Simulation summary

- interstitial H near the interface of amorphous Al2O3 on amorphous InGa3Zn2O8, 3.0 Å into the amorphous InGa3Zn2O8 from interface 2, bonded to 1 O at charge +1, bonded to 1 Ga + 1 In at charge -1: TASK (remark: one site in one model; not converged with the cell's size; its depth differs with its charge; the same calculation in HSE06 missed its lab check) disproportionation energy U_eff for 2 D^q → D^(q+1) + D^(q−1), q = 0 -5.88 eV
- interstitially incorporated O2 molecule in amorphous-phase Ga2O3, site bordering a void, geometry at charge 0: spin-triplet O2, both O atoms without metal bonds: HSE06 (relaxed in HSE06) (remark: a learned potential made the glass; not checked against measurements, and a related check on crystals missed; one site in one model) correlation energy U including structural relaxation -0.64 eV
- self-localized holes in the peroxide configuration (q = +2) in an amorphous In-Zn-O network with 1 In to every 5 Zn, on atoms up to a few Å from an O site at the VB top, whose original bonds to Zn measured 1.88, 2.01, 2.06 and 2.09 Å: HSE06 (relaxed in HSE06) (remark: a learned potential made the glass; not checked against measurements, and a related check on crystals missed; one site in one model) correlation energy U including structural relaxation -0.56 eV
- N_O in amorphous In-Ga-Zn-O (In:Ga:Zn = 2:1:3), at the oxygen site bound to zinc at 1.98 and 2.08 Å and to indium at 2.17 and 2.22 Å prior to defect formation: HSE06 (relaxed in HSE06) (remark: a learned potential made the glass; not checked against measurements, and a related check on crystals missed; one site in one model) correlation energy U including structural relaxation 0.20 eV
- interstitial O in a non-crystalline In-Ga-Zn mixed oxide (In:Ga:Zn = 1:1:2 by moles of metal), at a site where it rests at charge 0 as a peroxide ion, with O bonded to Ga at 2.13 Å, Zn at 2.16 Å, In at 2.22 Å, and O bonded to Ga at 1.91 Å, Zn at 2.10 Å, Zn at 2.11 Å: HSE06 (remark: a learned potential made the glass; not checked against measurements, and a related check on crystals missed; a single hole may be bound too weakly; one site in one model; includes a lasting rearrangement of the glass) correlation energy U including structural relaxation -0.58 eV
- an N vacancy near the interface of Al2O3 on GaN(0001), 3.5 Å into the GaN from interface 2, the N face, (000-1), of GaN against Al2O3, at a site bonded to 4 Ga: TASK (remark: one site in one model; not converged with the cell's size; the same calculation in HSE06 missed its lab check) disproportionation energy U_eff for 2 D^q → D^(q+1) + D^(q−1), q = +2 -0.24 eV
- H_i near the Si3N4/GaN interface, both polar faces of GaN, Si3N4 side of interface 2 between N-polar GaN(000-1) and amorphous Si3N4, depth 0.9 Å, coordinated by 1 N in the +1 charge state and 1 Si in the -1 state: HISS (remark: one site in one model; the same calculation in HSE06 missed its lab check) disproportionation energy U_eff for 2 D^q → D^(q+1) + D^(q−1), q = 0 -3.52 eV
- an O vacancy near the interface of amorphous SiO2 on amorphous InGaZnO4 (model 2), 4.2 Å into the amorphous InGaZnO4 from interface 1, at a site bonded to 3 Ga: HSE06 (remark: one site in one model; includes a wider rearrangement of the stack; not converged with the cell's size; a lower structure may be missing; this method missed its lab check) disproportionation energy U_eff for 2 D^q → D^(q+1) + D^(q−1), q = +1 -1.15 eV
- N_O in low-density a-InGaZnO4 (4.75 g/cm³), O site with Ga–O = 1.80 Å and Zn–O = 1.91, 2.10 Å before defect formation: r²SCAN (remark: a learned potential made the glass; not checked against measurements, and a related check on crystals missed; a single hole may be bound too weakly; one site in one model) correlation energy U including structural relaxation 1.10 eV
- H interstitial near the amorphous HfO2/amorphous InGaZn4O7 interface, 2.7 Å from interface 1 in a-HfO2, bonded to 1 O for q = +1 and to 1 Ga + 1 Zn for q = -1: HISS (remark: one site in one model; its depth differs with its charge; the same calculation in HSE06 missed its lab check) disproportionation energy U_eff for 2 D^q → D^(q+1) + D^(q−1), q = 0 -4.53 eV
- interstitial H near the interface of SiO2 on Si0.75Ge0.25(110) strained to Si, 0.1 Å into the Si0.75Ge0.25 from interface 2, bonded to 1 O at charge +1, bonded to 1 Si at charge -1: r²SCAN (remark: one site in one model; its depth differs with its charge; the same calculation in HSE06 missed its lab check) disproportionation energy U_eff for 2 D^q → D^(q+1) + D^(q−1), q = 0 -0.39 eV
- V_N near the Si3N4/Si(001) interface, site in the amorphous Si3N4 film, 2.4 Å off interface 1, CN = 3 (Si): TASK (remark: one site in one model; includes a wider rearrangement of the stack; not converged with the cell's size; the same calculation in HSE06 missed its lab check) disproportionation energy U_eff for 2 D^q → D^(q+1) + D^(q−1), q = 0 -1.36 eV
- O-O dimer formed by self-trapped holes (peroxide, defect charge +2) in an amorphous oxide with cation ratio In:Ga:Zn = 2:3:1, on atoms within a few Å of an O site at the top of the valence band, originally bonded to Ga at 1.79 Å, In at 2.06 Å: HSE06 (remark: a learned potential made the glass; not checked against measurements, and a related check on crystals missed; a single hole may be bound too weakly; one site in one model; includes a lasting rearrangement of the glass) correlation energy U including structural relaxation -0.88 eV
- near-interfacial Si atom occupying one C site in a stack of SiO2 on the polar planes of 4H-SiC, z = 3.0 Å on the 4H-SiC side of interface 2 (C-face (000-1) 4H-SiC against SiO2), bonded to 4 Si atoms: TASK (remark: one site in one model; the same calculation in HSE06 missed its lab check) disproportionation energy U_eff for 2 D^q → D^(q+1) + D^(q−1), q = 0 2.78 eV, disproportionation energy U_eff for 2 D^q → D^(q+1) + D^(q−1), q = -1 -0.21 eV
- V_O near the a-HfO2/a-SiO2 interface, site in the amorphous SiO2 film, 3.1 Å off interface 1, CN = 2 (Si): TASK (remark: one site in one model; the same calculation in HSE06 missed its lab check) disproportionation energy U_eff for 2 D^q → D^(q+1) + D^(q−1), q = +1 -0.05 eV, disproportionation energy U_eff for 2 D^q → D^(q+1) + D^(q−1), q = 0 2.41 eV, disproportionation energy U_eff for 2 D^q → D^(q+1) + D^(q−1), q = -1 0.51 eV
- an N vacancy near the interface of pseudomorphic Al0.25Ga0.75N on GaN(0001), 3.5 Å into the Al0.25Ga0.75N from interface 1, the Ga face, (0001), of GaN against Al0.25Ga0.75N, at a site bonded to 1 Al + 3 Ga: HSE06 (remark: one site in one model; this method missed its lab check) disproportionation energy U_eff for 2 D^q → D^(q+1) + D^(q−1), q = +2 -0.22 eV, disproportionation energy U_eff for 2 D^q → D^(q+1) + D^(q−1), q = +1 2.74 eV, disproportionation energy U_eff for 2 D^q → D^(q+1) + D^(q−1), q = 0 0.15 eV
- V_O near the a-Al2O3/a-InGaZnO4 interface, mixed In/Zn coordination (2 In, 2 Zn), 5.1 Å inside a-InGaZnO4 from interface 2: r²SCAN (remark: one site in one model; includes a wider rearrangement of the stack; not converged with the cell's size; a lower structure may be missing; the same calculation in HSE06 missed its lab check) disproportionation energy U_eff for 2 D^q → D^(q+1) + D^(q−1), q = +1 -1.23 eV
- O at an interstitial site in amorphous In-Ga oxide (In:Ga = 1:5 at. ratio), site optimized at q = 0 to a peroxide unit, with Ga neighbors 1.91 and 2.04 Å from one O and 2.08 and 2.21 Å from the other: r²SCAN (remark: a learned potential made the glass; not checked against measurements, and a related check on crystals missed; a single hole may be bound too weakly; one site in one model; includes a lasting rearrangement of the glass) correlation energy U including structural relaxation -0.43 eV
- O at an interstitial site in amorphous In-Zn oxide (In:Zn = 1:3 at. ratio), at a site where it rests at charge 0 as a peroxide ion, with O bonded to Zn at 1.98 Å, In at 2.13 Å, and O bonded to Zn at 1.95 Å, Zn at 2.16 Å, Zn at 2.19 Å: DD-PBE0 (remark: a learned potential made the glass; not checked against measurements, and a related check on crystals missed; a single hole may be bound too weakly; one site in one model) correlation energy U including structural relaxation -0.30 eV
- V_O near the a-HfO2/a-InGa3Zn2O8 interface, layer: amorphous InGa3Zn2O8, distance from interface 2: 2.6 Å, bonded atoms: 1 Ga + 1 In + 1 Zn: r²SCAN (remark: one site in one model; not converged with the cell's size; a lower structure may be missing; the same calculation in HSE06 missed its lab check) disproportionation energy U_eff for 2 D^q → D^(q+1) + D^(q−1), q = +1 -1.02 eV
- interstitially incorporated O2 molecule in amorphous indium-gallium oxide (In:Ga molar ratio of 1:1), site bordering a void, geometry at charge 0: spin-triplet O2, both O atoms without metal bonds: HISS (remark: a learned potential made the glass; not checked against measurements, and a related check on crystals missed; one site in one model; includes a lasting rearrangement of the glass) correlation energy U including structural relaxation -0.52 eV
- V_O near the a-HfO2/a-InGaZnO4 interface, layer: amorphous InGaZnO4, distance from interface 2: 6.5 Å, bonded atoms: 1 Ga + 1 In + 1 Zn: TASK (remark: one site in one model; a nearby site is lower; a lower state of another sort isn't counted; a lower structure may be missing; the same calculation in HSE06 missed its lab check) disproportionation energy U_eff for 2 D^q → D^(q+1) + D^(q−1), q = +1 -0.81 eV
- interstitial H atom close to the interface of HfO2/SiO2 with Si0.75Ge0.25(001) pseudomorphically strained to Si, 0.7 Å into the amorphous SiO2 from interface 4, the lower (001) face of Si0.75Ge0.25 against SiO2, bonded to 1 O at charge +1, bonded to 1 Si at charge -1: HSE06 (remark: one site in one model; the defect moves or rebonds away from this site; not converged with the cell's size; its depth differs with its charge; this method missed its lab check) disproportionation energy U_eff for 2 D^q → D^(q+1) + D^(q−1), q = 0 -2.06 eV
- interstitial O in amorphous In-Ga oxide (In:Ga = 1:2), at a site where it rests at charge 0 as a peroxide ion, with O bonded to Ga at 1.95 Å, In at 2.20 Å, and O bonded to Ga at 2.02 Å, In at 2.17 Å: HISS (remark: a learned potential made the glass; not checked against measurements, and a related check on crystals missed; a single hole may be bound too weakly; one site in one model) correlation energy U including structural relaxation -0.83 eV